Computed values

Within HSE06 ΔSCF on r2SCAN geometries, an O atom (neighbours Ga at 1.86 Å (which has 4 O), Ga at 1.93 Å (5 O), In at 2.24 Å (6 O); 2.55 Å from the defect) at interstitial H (charge -1; as H on metal; nearest metals Ga at 1.7 Å, Zn at 1.7 Å, Ga at 2.5 Å, In at 3.5 Å and In at 3.6 Å) in amorphous In-Ga-Zn oxide (In:Ga:Zn = 2:3:1) (remark: not checked against measurements; a learned potential made the glass; usually not the lowest form at this charge; includes a lasting rearrangement of the glass; without the cell's charged background, about 0.2 eV higher per unit of positive charge) is found to have an O 1s core-level binding energy shift relative to the O average in the defect-free film of -0.24 eV. An O atom (bonded to 1 H at 1.04 Å and 2 Ga at 1.84 to 1.98 Å; bonded to the added H; 4.6 Å into the amorphous InGaZnO4 from the interface) at a Ga vacancy with added 3 H (charge 0; 3.0 Å into the amorphous InGaZnO4 from the interface) in a stack of amorphous SiO2 on an amorphous InGaZnO4 substrate was studied in PBEsol ΔSCF on HSE06 geometries (remark: atoms' shifts narrowly missed their lab check; one small model of the interface; includes a wider rearrangement of the stack; an unsure alignment; atoms move off their sites), where its O 1s binding energy shift relative to the average inside the defect-free amorphous InGaZnO4 equals 0.86 eV, its O 1s ΔBE (initial-state part, ref. mean BE inside a-InGaZnO4 without the defect) equals 0.06 eV and its final-state contribution to the O 1s core-level shift relative to the mean line inside defect-free amorphous InGaZnO4 equals 0.80 eV. An O atom (of a hydroxyl; neighbours In at 2.15 Å (which has 6 O), In at 2.36 Å (6 O), In at 2.47 Å (6 O); H at 0.972 Å; 0.97 Å from the defect) at interstitial H (charge -1; as a hydroxyl; nearest metals In at 2.7 Å, In at 2.9 Å, Ga at 3.1 Å, Ga at 3.2 Å and In at 3.2 Å) in amorphous oxide with a metal composition of In:Ga:Zn = 1:2:1 was studied in HSE06 ΔSCF on r2SCAN geometries (remark: a learned potential made the glass; metals trap two of the electrons, and in HSE06 such forms are almost never as stable as charge +1; includes a lasting rearrangement of the glass; without the cell's charged background, about 0.2 eV higher per unit of positive charge), where its O 1s core-level binding energy shift relative to the O average in the defect-free film equals 1.07 eV. Within LAK ΔSCF on r2SCAN geometries, an O atom (of a hydroxyl; neighbours Zn at 1.99 Å (which has 5 O), Zn at 2.03 Å (4 O), In at 2.57 Å (4 O); H at 0.994 Å; 0.99 Å from the defect) at interstitial H (charge -1; as a hydroxyl; nearest metals Zn at 2.4 Å, Zn at 2.4 Å, Zn at 2.7 Å, Zn at 2.7 Å and Zn at 3.0 Å) in amorphous In-Zn oxide (In:Zn = 1:5) (remark: a learned potential made the glass; it may ionize in a larger cell; metals trap two of the electrons, and in HSE06 such forms are almost never as stable as charge +1; includes a lasting rearrangement of the glass; without the cell's charged background, about 0.2 eV higher per unit of positive charge) is found to have an O 1s core-level binding energy shift relative to the O average in the defect-free film of 0.81 eV. Within HSE06 ΔSCF on r2SCAN+rVV10 geometries, an O atom (in C3H7AlO; bonded to C and Al) of the adsorbed product of the step O-H* + O-AlMe(OiPr)* → (O)2Al(OiPr)* + CH4 (earlier: AlMe2(OiPr) monomer binds at O-H and loses Me as CH4) on hydroxylated hexagonal La2O3(0001) (10.0 OH/nm²) (coverage 0.83 per nm²) (remark: not checked against measurements; one of several forms of this termination; the surface is metastable, as it has a lower form; the product may have lower forms; a little less sure, as it converged slowly) is found to have an O 1s CLS vs. the central O of C–O–Al in gaseous Me2AlOiPr of -1.80 eV. Within HSE06 ΔSCF on r2SCAN geometries, an O atom (neighbours In at 2.06 Å (which has 6 O), In at 2.06 Å (5 O), In at 2.17 Å (6 O)) in amorphous In-Ga-O with In:Ga = 3:1 (defect-free, quenched sample 8) (remark: not checked against measurements; a learned potential made the glass) is found to have an O 1s core-level binding energy shift relative to the O average in the defect-free film of -0.56 eV. Within r2SCAN ΔSCF, a pair made of substitutional yttrium on the aluminum site and substitutional oxygen on the nitrogen site (Y(Al)–O(N)) in 2H-aluminum nitride (charge -1, atom: O with 3 Al at 1.76 to 1.93 Å and 1 Y at 2.18 Å, part of the defect) (remark: such values missed their lab check) is found to have an O 1s core-level binding energy shift relative to substitutional O on the N site in charge state +1 of -3.15 eV, an O 1s initial-state CLS vs. O_N (q = +1) of -3.25 eV and an O 1s XPS shift due to final-state effects (referenced to oxygen substituting for nitrogen in the +1 charge state) of 0.10 eV. An O atom (bonded to 3 Al at 1.83 to 1.86 Å; 2.4 Å from the defect's centre; 4.7 Å into the amorphous Al2O3 from the interface) at an O vacancy (charge 0; 3.7 Å into the amorphous Al2O3 from the interface) in a stack of amorphous Al2O3 on an amorphous SiO2 substrate was studied in HSE06 ΔSCF (remark: atoms' shifts narrowly missed their lab check; one small model of the interface), where its O 1s CLS vs. the same atom with the defect absent equals 0.14 eV.